Relaxed structures from a DFT study of Ti substituting for Al at the coincidence interface of NiAl(110) with bcc Ta(110)

They can include metastable forms and reference structures, such as a clean host or a free molecule. Learned potentials proposed many of the starting structures, and made any amorphous part.

A periodic cell (Al47Ni48Ta36Ti), relaxed in r2SCAN with the first 21 atoms held:
132
Lattice="8.5906 0 0 2.8635 8.0993 0 1.9081 0.719 25.8135" pbc="T T T"
Ta 4.364 1.773 21.035
Ta 7.228 1.773 21.035
Ta 10.091 1.773 21.035
Ta 4.667 7.039 21.037
Ta 7.531 7.039 21.037
Ta 10.395 7.039 21.037
Ta 3.089 4.404 21.104
Ta 5.953 4.404 21.104
Ta 8.816 4.404 21.104
Ni 4.522 8.462 23.332
Ni 7.386 8.462 23.332
Ni 10.249 8.462 23.332
Al 3.049 2.422 23.39
Al 5.913 2.422 23.39
Al 8.776 2.422 23.39
Ni 4.52 4.415 23.36
Ni 7.384 4.415 23.36
Ni 10.247 4.415 23.36
Al 5.99 6.406 23.39
Al 8.854 6.406 23.39
Al 11.718 6.406 23.39
Al 1.178 1.679 1.615
Al 4.042 1.68 1.615
Al 6.905 1.679 1.615
Ni 2.612 3.706 1.615
Ni 5.476 3.706 1.617
Ni 8.34 3.703 1.613
Al 4.047 5.729 1.61
Al 6.911 5.729 1.611
Al 9.774 5.729 1.61
Ni 5.476 7.755 1.603
Ni 8.339 7.752 1.607
Ni 11.204 7.752 1.605
Ni 2.611 1.683 3.648
Ni 5.476 1.681 3.649
Ni 8.341 1.679 3.647
Al 4.045 3.71 3.636
Al 6.909 3.709 3.635
Al 9.77 3.71 3.636
Ni 2.613 5.738 3.634
Ni 5.476 5.737 3.636
Ni 8.34 5.74 3.636
Al 4.045 7.759 3.63
Al 6.907 7.76 3.63
Al 9.771 7.759 3.63
Ni 5.479 7.763 5.649
Ni 11.202 7.766 5.648
Al 1.181 1.691 5.674
Al 4.042 1.69 5.667
Al 6.911 1.692 5.667
Ni 2.614 3.714 5.656
Ni 5.477 3.712 5.662
Ni 8.337 3.718 5.657
Al 4.043 5.74 5.661
Al 6.908 5.74 5.658
Al 9.774 5.739 5.662
Ni 8.34 7.769 5.654
Ni 2.602 1.695 7.714
Ni 5.477 1.696 7.683
Ni 8.351 1.698 7.713
Al 4.039 3.718 7.688
Al 6.91 3.717 7.689
Al 9.769 3.727 7.686
Ni 2.613 5.746 7.682
Ni 5.482 5.736 7.68
Ni 8.335 5.755 7.68
Al 4.048 7.764 7.684
Al 6.906 7.774 7.686
Al 9.778 7.773 7.686
Al 4.064 1.701 9.729
Al 6.888 1.699 9.729
Ni 2.61 3.713 9.722
Ni 5.468 3.718 9.711
Ni 8.324 3.71 9.723
Al 9.768 5.741 9.712
Al 4.049 5.76 9.713
Al 6.908 5.751 9.711
Ni 5.492 7.79 9.723
Ni 8.349 7.782 9.71
Ni 11.207 7.787 9.721
Ti 9.771 1.7 9.786
Al 4.014 3.77 11.727
Al 6.869 3.761 11.729
Al 6.95 7.748 11.731
Al 9.804 7.741 11.728
Ni 2.651 1.708 11.808
Ni 5.474 1.707 11.793
Ni 8.3 1.703 11.808
Al 9.732 3.78 11.751
Ni 5.488 5.748 11.764
Ni 8.33 5.759 11.764
Ni 11.203 5.754 11.766
Al 4.086 7.729 11.753
Ta 4.044 5.76 14.019
Ta 6.906 5.765 14.016
Ta 9.769 5.77 14.018
Ta 2.477 3.132 14.09
Ta 5.337 3.126 14.076
Ta 8.198 3.132 14.093
Ta 5.628 8.394 14.098
Ta 8.489 8.4 14.08
Ta 11.349 8.394 14.095
Ta 4.062 1.708 16.381
Ta 6.926 1.707 16.381
Ta 9.789 1.708 16.381
Ta 3.124 4.43 16.419
Ta 5.987 4.427 16.416
Ta 8.849 4.43 16.42
Ta 4.95 7.096 16.429
Ta 7.812 7.099 16.426
Ta 10.675 7.096 16.429
Ta 5.046 3.072 18.695
Ta 7.908 3.072 18.696
Ta 10.772 3.072 18.697
Ta 4.009 5.741 18.705
Ta 6.872 5.742 18.704
Ta 9.736 5.742 18.706
Ta 5.934 8.462 18.743
Ta 8.796 8.462 18.742
Ta 11.661 8.463 18.743
Ni 4.511 2.371 25.402
Ni 7.374 2.371 25.403
Ni 10.238 2.371 25.402
Al 5.952 4.417 25.404
Al 8.815 4.417 25.404
Al 11.679 4.417 25.404
Ni 4.53 6.466 25.399
Ni 7.394 6.466 25.4
Ni 10.258 6.466 25.4
Al 5.953 8.469 25.382
Al 8.817 8.469 25.383
Al 11.68 8.469 25.383

A periodic cell (Al47Ni48Ta36Ti), relaxed in r2SCAN with the first 21 atoms held:
132
Lattice="8.5906 0 0 2.8635 8.0993 0 1.9081 0.719 25.8135" pbc="T T T"
Ta 4.364 1.773 21.035
Ta 7.228 1.773 21.035
Ta 10.091 1.773 21.035
Ta 4.667 7.039 21.037
Ta 7.531 7.039 21.037
Ta 10.395 7.039 21.037
Ta 3.089 4.404 21.104
Ta 5.953 4.404 21.104
Ta 8.816 4.404 21.104
Ni 4.522 8.462 23.332
Ni 7.386 8.462 23.332
Ni 10.249 8.462 23.332
Al 3.049 2.422 23.39
Al 5.913 2.422 23.39
Al 8.776 2.422 23.39
Ni 4.52 4.415 23.36
Ni 7.384 4.415 23.36
Ni 10.247 4.415 23.36
Al 5.99 6.406 23.39
Al 8.854 6.406 23.39
Al 11.718 6.406 23.39
Al 1.178 1.68 1.612
Al 4.041 1.679 1.612
Al 6.904 1.68 1.612
Ni 2.611 3.707 1.611
Ni 5.475 3.703 1.614
Ni 8.341 3.702 1.613
Al 4.047 5.73 1.609
Al 6.91 5.728 1.609
Al 9.774 5.729 1.609
Ni 5.476 7.755 1.605
Ni 8.34 7.752 1.602
Ni 11.201 7.755 1.603
Ni 2.612 1.68 3.643
Ni 5.474 1.683 3.643
Ni 8.339 1.682 3.641
Al 4.044 3.711 3.631
Al 6.906 3.709 3.633
Al 9.772 3.709 3.635
Ni 2.611 5.741 3.634
Ni 5.476 5.739 3.634
Ni 8.341 5.736 3.634
Al 4.045 7.76 3.627
Al 6.907 7.759 3.626
Al 9.77 7.761 3.63
Ni 8.331 7.773 5.644
Ni 11.21 7.769 5.643
Al 1.178 1.693 5.668
Al 4.044 1.691 5.664
Al 6.909 1.689 5.667
Ni 2.619 3.707 5.652
Ni 5.475 3.712 5.66
Ni 8.332 3.713 5.65
Al 4.046 5.739 5.652
Al 6.905 5.741 5.652
Al 9.771 5.74 5.662
Ni 5.476 7.77 5.653
Ni 2.62 1.686 7.692
Ni 5.468 1.706 7.693
Ni 8.339 1.696 7.694
Al 4.038 3.725 7.689
Al 6.907 3.722 7.689
Al 9.769 3.707 7.671
Ni 2.612 5.743 7.681
Ni 5.475 5.746 7.671
Ni 8.339 5.748 7.681
Al 4.044 7.768 7.687
Al 6.913 7.765 7.687
Al 9.772 7.783 7.669
Al 4.043 1.7 9.735
Al 6.903 1.696 9.736
Al 9.773 1.704 9.736
Ni 2.598 3.7 9.715
Ni 5.465 3.691 9.717
Ni 8.336 3.699 9.715
Al 6.889 5.749 9.716
Al 4.062 5.753 9.716
Ti 9.771 5.751 9.701
Ni 5.485 7.81 9.716
Ni 8.353 7.8 9.715
Ni 11.204 7.802 9.714
Al 9.736 3.746 11.746
Al 4.002 3.77 11.73
Al 6.877 3.766 11.729
Al 4.075 7.745 11.731
Al 6.951 7.741 11.732
Al 9.806 7.765 11.748
Ni 2.621 1.7 11.795
Ni 5.461 1.715 11.796
Ni 8.336 1.708 11.801
Ni 5.476 5.754 11.786
Ni 8.352 5.754 11.758
Ni 11.19 5.755 11.758
Ta 4.046 5.768 14.032
Ta 6.901 5.768 14.032
Ta 9.769 5.768 14.015
Ta 2.478 3.129 14.095
Ta 5.339 3.137 14.077
Ta 8.202 3.135 14.09
Ta 5.623 8.395 14.081
Ta 8.483 8.403 14.099
Ta 11.35 8.398 14.094
Ta 4.064 1.707 16.38
Ta 6.929 1.708 16.384
Ta 9.79 1.706 16.383
Ta 3.125 4.429 16.424
Ta 5.988 4.428 16.422
Ta 8.854 4.428 16.422
Ta 4.952 7.098 16.431
Ta 7.814 7.096 16.433
Ta 10.677 7.097 16.43
Ta 5.048 3.071 18.698
Ta 7.91 3.073 18.698
Ta 10.774 3.072 18.698
Ta 4.011 5.74 18.708
Ta 6.874 5.742 18.708
Ta 9.738 5.741 18.709
Ta 5.934 8.463 18.744
Ta 8.798 8.462 18.744
Ta 11.662 8.462 18.744
Ni 4.51 2.371 25.401
Ni 7.374 2.371 25.401
Ni 10.238 2.371 25.4
Al 5.953 4.418 25.403
Al 8.815 4.418 25.403
Al 11.679 4.418 25.402
Ni 4.53 6.466 25.399
Ni 7.394 6.466 25.399
Ni 10.258 6.465 25.399
Al 5.953 8.468 25.382
Al 8.816 8.468 25.382
Al 11.68 8.468 25.381

A periodic cell (Al47Ni48Ta36Ti), relaxed in r2SCAN with the first 21 atoms held:
132
Lattice="8.5906 0 0 2.8635 8.0993 0 1.9081 0.719 25.8135" pbc="T T T"
Ta 4.364 1.773 21.035
Ta 7.228 1.773 21.035
Ta 10.091 1.773 21.035
Ta 4.667 7.039 21.037
Ta 7.531 7.039 21.037
Ta 10.395 7.039 21.037
Ta 3.089 4.404 21.104
Ta 5.953 4.404 21.104
Ta 8.816 4.404 21.104
Ni 4.522 8.462 23.332
Ni 7.386 8.462 23.332
Ni 10.249 8.462 23.332
Al 3.049 2.422 23.39
Al 5.913 2.422 23.39
Al 8.776 2.422 23.39
Ni 4.52 4.415 23.36
Ni 7.384 4.415 23.36
Ni 10.247 4.415 23.36
Al 5.99 6.406 23.39
Al 8.854 6.406 23.39
Al 11.718 6.406 23.39
Al 1.178 1.661 1.611
Al 4.042 1.661 1.611
Al 6.905 1.661 1.611
Ni 2.612 3.685 1.612
Ni 5.476 3.685 1.612
Ni 8.34 3.686 1.612
Al 4.048 5.711 1.611
Al 6.91 5.711 1.611
Al 9.775 5.711 1.611
Ni 5.476 7.735 1.602
Ni 8.339 7.736 1.602
Ni 11.204 7.735 1.602
Ni 2.612 1.654 3.637
Ni 5.476 1.651 3.639
Ni 8.34 1.653 3.639
Al 4.045 3.683 3.633
Al 6.907 3.682 3.633
Al 9.772 3.683 3.633
Ni 2.613 5.711 3.635
Ni 5.477 5.711 3.638
Ni 8.34 5.709 3.634
Al 4.045 7.731 3.629
Al 6.908 7.731 3.629
Al 9.772 7.731 3.628
Al 1.182 1.654 5.66
Al 4.045 1.654 5.658
Al 6.907 1.653 5.659
Ni 2.613 3.68 5.656
Ni 5.476 3.676 5.658
Ni 8.34 3.675 5.657
Al 4.046 5.706 5.66
Al 6.909 5.705 5.658
Al 9.771 5.705 5.66
Ni 5.477 7.734 5.652
Ni 8.341 7.733 5.652
Ni 11.203 7.732 5.653
Ni 2.617 1.647 7.679
Ni 8.336 1.65 7.679
Ni 5.477 1.653 7.685
Al 4.044 3.675 7.675
Al 6.903 3.676 7.675
Al 9.77 3.672 7.681
Ni 2.618 5.695 7.682
Ni 5.477 5.702 7.686
Ni 8.336 5.696 7.681
Al 4.046 7.726 7.686
Al 6.913 7.723 7.68
Al 9.775 7.72 7.684
Al 4.044 1.649 9.718
Al 6.906 1.648 9.718
Al 9.773 1.637 9.72
Ni 2.603 3.653 9.699
Ni 5.468 3.653 9.696
Ni 8.33 3.655 9.701
Al 4.042 5.698 9.711
Al 6.914 5.694 9.714
Al 9.771 5.7 9.706
Ni 5.496 7.732 9.711
Ni 8.348 7.747 9.708
Ni 11.208 7.741 9.713
Al 4.016 3.703 11.717
Al 6.851 3.7 11.73
Al 4.085 7.708 11.721
Al 6.961 7.684 11.729
Al 9.804 7.671 11.733
Ni 2.648 1.643 11.766
Ni 5.471 1.65 11.774
Ni 8.293 1.653 11.771
Ti 9.728 3.652 11.775
Ni 5.474 5.709 11.755
Ni 8.352 5.658 11.777
Ni 11.192 5.675 11.759
Ta 4.034 5.77 14.003
Ta 6.915 5.754 14.015
Ta 2.458 3.143 14.107
Ta 5.309 3.138 14.089
Ta 8.155 3.127 14.124
Ta 9.769 5.793 14.058
Ta 5.656 8.391 14.068
Ta 8.519 8.424 14.083
Ta 11.386 8.427 14.072
Ta 4.053 1.715 16.381
Ta 6.92 1.714 16.389
Ta 9.785 1.71 16.387
Ta 3.119 4.444 16.421
Ta 5.982 4.434 16.423
Ta 8.845 4.441 16.44
Ta 4.952 7.103 16.42
Ta 7.813 7.109 16.423
Ta 10.682 7.115 16.427
Ta 5.04 3.077 18.698
Ta 7.905 3.077 18.702
Ta 10.769 3.074 18.698
Ta 4.009 5.747 18.706
Ta 6.872 5.746 18.707
Ta 9.738 5.747 18.708
Ta 5.935 8.463 18.736
Ta 8.796 8.466 18.742
Ta 11.662 8.467 18.744
Ni 4.511 2.363 25.401
Ni 7.374 2.363 25.4
Ni 10.238 2.363 25.401
Al 5.953 4.41 25.402
Al 8.815 4.411 25.402
Al 11.679 4.41 25.402
Ni 4.53 6.458 25.4
Ni 7.394 6.459 25.399
Ni 10.258 6.459 25.401
Al 5.953 8.46 25.381
Al 8.816 8.461 25.381
Al 11.68 8.461 25.381

A periodic cell (Al47Ni48Ta36Ti), relaxed in r2SCAN with the first 21 atoms held:
132
Lattice="8.5906 0 0 2.8635 8.0993 0 1.9081 0.719 25.8135" pbc="T T T"
Ta 4.364 1.773 21.035
Ta 7.228 1.773 21.035
Ta 10.091 1.773 21.035
Ta 4.667 7.039 21.037
Ta 7.531 7.039 21.037
Ta 10.395 7.039 21.037
Ta 3.089 4.404 21.104
Ta 5.953 4.404 21.104
Ta 8.816 4.404 21.104
Ni 4.522 8.462 23.332
Ni 7.386 8.462 23.332
Ni 10.249 8.462 23.332
Al 3.049 2.422 23.39
Al 5.913 2.422 23.39
Al 8.776 2.422 23.39
Ni 4.52 4.415 23.36
Ni 7.384 4.415 23.36
Ni 10.247 4.415 23.36
Al 5.99 6.406 23.39
Al 8.854 6.406 23.39
Al 11.718 6.406 23.39
Al 1.176 1.695 1.612
Al 4.039 1.695 1.612
Al 6.903 1.695 1.612
Ni 2.611 3.72 1.611
Ni 5.474 3.72 1.611
Ni 8.337 3.72 1.611
Al 4.046 5.744 1.61
Al 6.908 5.745 1.611
Al 9.772 5.744 1.61
Ni 5.474 7.769 1.602
Ni 8.338 7.769 1.603
Ni 11.201 7.768 1.603
Ni 2.609 1.706 3.64
Ni 5.473 1.703 3.638
Ni 8.336 1.704 3.639
Al 4.041 3.733 3.634
Al 6.905 3.732 3.635
Al 9.768 3.733 3.633
Ni 2.61 5.763 3.633
Ni 5.473 5.76 3.637
Ni 8.337 5.76 3.634
Al 4.042 7.782 3.628
Al 6.905 7.782 3.628
Al 9.769 7.782 3.628
Ni 8.336 7.794 5.649
Ni 11.2 7.8 5.65
Al 1.178 1.722 5.659
Al 4.04 1.721 5.659
Al 6.903 1.722 5.66
Ni 2.608 3.741 5.659
Ni 5.472 3.741 5.659
Ni 8.337 3.743 5.661
Al 4.04 5.769 5.657
Al 6.904 5.768 5.659
Al 9.769 5.769 5.659
Ni 5.473 7.798 5.652
Ni 2.608 1.731 7.686
Ni 5.468 1.738 7.68
Ni 8.339 1.735 7.679
Al 4.035 3.76 7.682
Al 6.902 3.757 7.688
Al 9.764 3.762 7.686
Ni 2.613 5.787 7.68
Ni 5.471 5.782 7.684
Ni 8.331 5.788 7.681
Al 4.045 7.807 7.674
Al 6.904 7.808 7.674
Al 9.769 7.811 7.678
Al 4.04 1.741 9.719
Al 9.767 1.743 9.718
Al 6.9 1.755 9.72
Ni 2.601 3.743 9.707
Ni 8.33 3.749 9.713
Ni 5.451 3.759 9.711
Al 4.034 5.799 9.713
Al 6.906 5.795 9.71
Al 9.768 5.792 9.705
Ni 5.479 7.839 9.696
Ni 8.347 7.838 9.698
Ni 11.205 7.837 9.702
Al 3.988 3.816 11.728
Al 6.862 3.792 11.718
Al 9.736 3.829 11.73
Al 4.098 7.8 11.732
Al 6.934 7.796 11.718
Ni 8.375 1.75 11.771
Ni 2.608 1.755 11.776
Ni 5.434 1.759 11.771
Ni 5.474 5.789 11.754
Ni 8.345 5.817 11.757
Ni 11.187 5.838 11.777
Ti 9.81 7.844 11.779
Ta 4.031 5.778 14.015
Ta 6.914 5.761 14.002
Ta 2.439 3.104 14.081
Ta 5.301 3.14 14.067
Ta 8.164 3.101 14.067
Ta 9.767 5.736 14.059
Ta 5.652 8.392 14.091
Ta 8.502 8.388 14.112
Ta 11.4 8.405 14.129
Ta 4.07 1.698 16.38
Ta 6.93 1.703 16.387
Ta 9.794 1.699 16.388
Ta 3.125 4.416 16.414
Ta 5.986 4.423 16.411
Ta 8.847 4.411 16.417
Ta 4.956 7.09 16.431
Ta 7.821 7.08 16.43
Ta 10.683 7.085 16.448
Ta 5.044 3.069 18.689
Ta 7.91 3.067 18.696
Ta 10.774 3.068 18.697
Ta 4.011 5.735 18.707
Ta 6.872 5.734 18.706
Ta 9.735 5.735 18.707
Ta 5.941 8.458 18.744
Ta 8.801 8.459 18.746
Ta 11.667 8.457 18.75
Ni 4.51 2.377 25.4
Ni 7.373 2.377 25.402
Ni 10.237 2.377 25.401
Al 5.951 4.424 25.402
Al 8.815 4.424 25.402
Al 11.678 4.424 25.402
Ni 4.529 6.471 25.401
Ni 7.393 6.471 25.399
Ni 10.257 6.472 25.4
Al 5.952 8.475 25.382
Al 8.815 8.475 25.382
Al 11.679 8.475 25.381

A slab (Al47Ni48Ta36Ti), relaxed in r2SCAN with the first 21 atoms held:
132
Lattice="8.5906 0 0 2.8635 8.0993 0 0 0 36.48" pbc="T T F"
Ta 1.503 1.775 13.38
Ta 4.367 1.775 13.38
Ta 7.23 1.775 13.38
Ta 3.086 4.408 13.448
Ta 5.95 4.408 13.448
Ta 8.814 4.408 13.448
Ta 4.67 7.041 13.38
Ta 7.533 7.041 13.38
Ta 10.397 7.041 13.38
Ni 1.654 0.359 15.676
Ni 4.518 0.359 15.676
Ni 7.381 0.359 15.676
Al 3.048 2.416 15.734
Al 5.911 2.416 15.734
Al 8.775 2.416 15.734
Ni 1.654 4.408 15.704
Ni 4.518 4.408 15.704
Ni 7.382 4.408 15.704
Al 3.125 6.4 15.734
Al 5.989 6.4 15.734
Al 8.852 6.4 15.734
Ta 0.223 0.358 6.506
Ta 3.087 0.358 6.506
Ta 5.95 0.358 6.506
Ta 2.131 3.047 6.504
Ta 4.994 3.047 6.504
Ta 7.858 3.047 6.504
Ta 4.043 5.769 6.504
Ta 6.907 5.769 6.504
Ta 9.77 5.769 6.504
Ta 1.19 1.705 8.745
Ta 4.054 1.705 8.745
Ta 6.917 1.705 8.745
Ta 3.087 4.408 8.727
Ta 5.95 4.408 8.727
Ta 8.814 4.408 8.727
Ta 4.983 7.111 8.745
Ta 7.847 7.111 8.745
Ta 10.71 7.111 8.745
Ta 2.167 3.079 11.049
Ta 5.031 3.079 11.049
Ta 7.894 3.079 11.049
Ta 4.006 5.737 11.049
Ta 6.87 5.737 11.049
Ta 9.733 5.737 11.049
Ta 0.223 0.358 11.101
Ta 3.087 0.358 11.101
Ta 5.95 0.358 11.101
Al 0.223 0.359 17.729
Al 3.086 0.358 17.729
Al 5.95 0.358 17.729
Ni 1.645 2.361 17.747
Ni 4.508 2.359 17.747
Ni 7.372 2.36 17.747
Al 3.087 4.407 17.749
Al 5.95 4.407 17.75
Al 8.813 4.407 17.75
Ni 4.528 6.455 17.744
Ni 7.392 6.455 17.744
Ni 10.255 6.455 17.744
Ni 1.656 0.356 19.766
Ni 4.518 0.358 19.766
Ni 7.382 0.356 19.768
Al 3.084 2.382 19.774
Al 5.948 2.383 19.774
Al 8.811 2.382 19.774
Ni 1.655 4.406 19.774
Ni 4.517 4.408 19.775
Ni 7.382 4.408 19.776
Al 3.089 6.431 19.769
Al 5.953 6.431 19.769
Al 8.816 6.431 19.769
Al 0.222 0.356 21.793
Al 3.087 0.357 21.794
Al 5.95 0.358 21.792
Ni 1.656 2.375 21.803
Ni 4.516 2.381 21.803
Ni 7.381 2.378 21.803
Al 3.086 4.407 21.799
Al 5.951 4.407 21.797
Al 8.814 4.406 21.797
Ni 4.519 6.435 21.792
Ni 7.382 6.436 21.791
Ni 10.246 6.435 21.791
Ni 1.652 0.356 23.814
Ni 4.522 0.353 23.814
Ni 7.382 0.354 23.817
Al 3.086 2.382 23.837
Al 5.951 2.381 23.824
Al 8.812 2.383 23.825
Ni 1.651 4.41 23.822
Ni 4.521 4.407 23.821
Ni 7.382 4.409 23.825
Al 3.088 6.429 23.82
Al 5.949 6.433 23.82
Al 8.813 6.431 23.817
Al 0.226 0.361 25.845
Al 3.086 0.357 25.843
Al 5.947 0.36 25.845
Al 3.087 4.407 25.847
Al 5.947 4.403 25.848
Al 8.816 4.404 25.849
Ni 4.518 6.432 25.847
Ni 7.384 6.421 25.849
Ni 10.243 6.443 25.848
Ni 1.648 2.384 25.875
Ni 4.525 2.379 25.874
Ni 7.382 2.381 25.859
Ni 7.382 0.345 27.859
Ni 1.643 0.351 27.866
Ni 4.529 0.355 27.863
Al 5.968 2.382 27.897
Al 8.796 2.381 27.897
Ni 1.644 4.41 27.867
Ni 4.53 4.413 27.87
Ni 7.381 4.419 27.864
Al 3.082 6.421 27.875
Al 5.955 6.443 27.875
Al 8.814 6.432 27.874
Ti 3.086 2.382 27.951
Ni 1.644 2.376 29.845
Ni 4.529 2.388 29.845
Ni 7.382 2.382 29.826
Ni 4.519 6.432 29.791
Ni 7.39 6.426 29.795
Ni 10.238 6.437 29.794
Al 0.217 0.349 29.99
Al 3.093 0.33 29.993
Al 5.95 0.358 29.987
Al 3.08 4.434 29.994
Al 5.956 4.415 29.991
Al 8.814 4.407 29.988

A slab (Al47Ni48Ta36Ti), relaxed in r2SCAN with the first 21 atoms held:
132
Lattice="8.5906 0 0 2.8635 8.0993 0 0 0 36.48" pbc="T T F"
Ta 1.503 1.775 13.38
Ta 4.367 1.775 13.38
Ta 7.23 1.775 13.38
Ta 3.086 4.408 13.448
Ta 5.95 4.408 13.448
Ta 8.814 4.408 13.448
Ta 4.67 7.041 13.38
Ta 7.533 7.041 13.38
Ta 10.397 7.041 13.38
Ni 1.654 0.359 15.676
Ni 4.518 0.359 15.676
Ni 7.381 0.359 15.676
Al 3.048 2.416 15.734
Al 5.911 2.416 15.734
Al 8.775 2.416 15.734
Ni 1.654 4.408 15.704
Ni 4.518 4.408 15.704
Ni 7.382 4.408 15.704
Al 3.125 6.4 15.734
Al 5.989 6.4 15.734
Al 8.852 6.4 15.734
Ta 0.222 0.36 6.503
Ta 3.085 0.36 6.504
Ta 5.949 0.36 6.504
Ta 2.13 3.049 6.502
Ta 4.993 3.049 6.502
Ta 7.857 3.049 6.502
Ta 4.042 5.771 6.501
Ta 6.905 5.771 6.502
Ta 9.769 5.771 6.502
Ta 1.189 1.707 8.743
Ta 4.053 1.707 8.743
Ta 6.916 1.707 8.743
Ta 3.086 4.409 8.725
Ta 5.949 4.409 8.725
Ta 8.813 4.409 8.725
Ta 4.982 7.112 8.743
Ta 7.846 7.112 8.743
Ta 10.709 7.112 8.743
Ta 2.166 3.08 11.048
Ta 5.03 3.08 11.048
Ta 7.894 3.08 11.048
Ta 4.005 5.738 11.048
Ta 6.868 5.738 11.048
Ta 9.732 5.738 11.048
Ta 0.223 0.36 11.1
Ta 3.086 0.359 11.1
Ta 5.949 0.359 11.1
Al 0.223 0.358 17.727
Al 3.086 0.357 17.727
Al 5.95 0.358 17.727
Ni 1.645 2.36 17.747
Ni 4.508 2.359 17.747
Ni 7.372 2.36 17.745
Ni 4.528 6.455 17.746
Ni 7.392 6.455 17.745
Ni 10.255 6.455 17.747
Al 3.086 4.407 17.75
Al 5.95 4.407 17.751
Al 8.813 4.407 17.751
Ni 1.655 0.356 19.764
Ni 4.519 0.357 19.762
Ni 7.382 0.356 19.763
Al 3.084 2.382 19.771
Al 5.948 2.382 19.772
Al 8.81 2.382 19.772
Ni 1.655 4.406 19.779
Ni 4.518 4.406 19.779
Ni 7.382 4.406 19.778
Al 3.089 6.43 19.771
Al 5.954 6.43 19.772
Al 8.816 6.43 19.772
Al 0.221 0.356 21.79
Al 3.088 0.355 21.79
Al 5.95 0.356 21.79
Ni 1.655 2.374 21.795
Ni 4.518 2.378 21.796
Ni 7.381 2.376 21.797
Al 3.087 4.405 21.801
Al 5.951 4.406 21.804
Al 8.813 4.404 21.804
Ni 4.518 6.437 21.795
Ni 7.383 6.434 21.797
Ni 10.246 6.433 21.796
Ni 1.655 0.355 23.807
Ni 4.519 0.351 23.81
Ni 7.381 0.359 23.81
Al 3.088 2.378 23.822
Al 5.948 2.382 23.822
Al 8.814 2.381 23.824
Ni 1.659 4.4 23.832
Ni 4.514 4.409 23.832
Ni 7.382 4.404 23.839
Al 3.085 6.43 23.822
Al 5.95 6.427 23.824
Al 8.816 6.426 23.822
Al 0.224 0.358 25.836
Al 3.086 0.35 25.836
Al 5.95 0.354 25.832
Ni 1.664 2.377 25.853
Ni 4.514 2.37 25.855
Ni 7.377 2.381 25.857
Al 3.087 4.404 25.865
Al 5.942 4.404 25.855
Al 8.822 4.403 25.855
Ni 4.509 6.43 25.853
Ni 7.386 6.426 25.856
Ni 10.25 6.438 25.855
Ni 1.655 0.353 27.838
Ni 4.531 0.341 27.852
Ni 7.369 0.366 27.851
Al 3.088 2.37 27.888
Al 5.947 2.389 27.869
Al 8.816 2.382 27.862
Ni 1.688 4.404 27.921
Ni 4.485 4.402 27.921
Ni 7.382 4.403 27.863
Al 3.086 6.436 27.888
Al 5.949 6.424 27.862
Al 8.816 6.417 27.868
Ni 1.621 2.373 29.789
Ni 4.544 2.38 29.791
Ni 7.393 2.356 29.783
Ni 4.553 6.432 29.789
Ni 7.371 6.449 29.783
Ni 10.22 6.425 29.79
Al 0.223 0.318 29.982
Al 3.087 0.389 29.982
Al 5.95 0.353 29.987
Ti 3.087 4.403 30.043
Al 5.969 4.398 29.987
Al 8.795 4.407 29.987
